Compound & Symmetry & System & Method & Remark & Result \\
\hline
PbZrO3 & Pbam & interstitial Ag & r²SCAN with HSE06 band edges & a lower state may be missing; the carriers may be the host's own; such peaks were too low in GaN & luminescence peak if a centre of charge -1 captures a hole radiatively 2.25 eV \\
orthorhombic antimony trisulfide & - & C$_\text{Sb}$ center, on the 4c site with 5 S neighbours at a mean 2.70 Å & r²SCAN+rVV10 with HSE06 band edges & such peaks were too low in GaN; this method missed its lab check on levels & luminescence peak if a centre of charge -1 captures a hole radiatively 1.27 eV \\
monoclinic Al$_{7}$BN$_{8}$ & Cm & K$_\text{Al}$ center, an ordered alloy, on the 4b site with 4 N neighbours at a mean 1.90 Å & r²SCAN with HSE06 band edges + a polaron self-interaction correction & a lower state may be missing; such peaks were too low in GaN & free-to-bound emission peak (radiative electron capture, initial q = -1) 1.90 eV \\
α-quartz germanium dioxide & P3$_{1}$21 & Rh$_\text{Ge}$ center & r²SCAN with HSE06 band edges & such peaks were too low in GaN & free-to-bound emission peak (radiative electron capture, initial q = +1) 1.86 eV \\
tetragonal MgZnSe$_{2}$ & P-4m2 & P$_\text{Zn}$ center, an ordered alloy & r²SCAN+rVV10 with HSE06 band edges & such peaks were too low in GaN & luminescence peak if a centre of charge 0 captures a hole radiatively 0.74 eV \\
rhombohedral perovskite lanthanum aluminate & - & Mn$_\text{Al}$ center & r²SCAN with HSE06 band edges & such peaks were too low in GaN; this method missed its lab check on levels & luminescence peak if a centre of charge 0 captures a hole radiatively 1.94 eV \\
tetragonal InAlP$_{2}$ & P-4m2 & Ir$_\text{In}$ center & r²SCAN with HSE06 band edges & such peaks were too low in GaN & luminescence peak if a centre of charge -1 captures a hole radiatively 1.24 eV \\
2H-molybdenum diselenide & - & Sr$_\text{Mo}$ center & r²SCAN+rVV10 with HSE06 band edges & not converged with the cell's size; such peaks were too low in GaN & luminescence peak if a centre of charge -2 captures a hole radiatively 0.86 eV \\
Ga7AlAs8 & F-43m & Re on Ga's site, an ordered alloy, on the 4a site with 4 As neighbours at a mean 2.46 Å & r²SCAN with HSE06 band edges & such peaks were too low in GaN & free-to-bound emission peak (radiative electron capture, initial q = +1) 1.07 eV \\
cubic GaAl$_{3}$P$_{4}$ & P-43m & Au$_\text{Ga}$ center, an ordered alloy & r²SCAN with HSE06 band edges & such peaks were too low in GaN & free-to-bound emission peak (radiative electron capture, initial q = 0) 1.13 eV \\
zinc blende cadmium sulfide & F-43m & vanadium on the Cd site & r²SCAN with HSE06 band edges & a charge may not be stable; such peaks were too low in GaN; this method missed its lab check on levels & free-to-bound emission peak (radiative electron capture, initial q = +2) 1.52 eV \\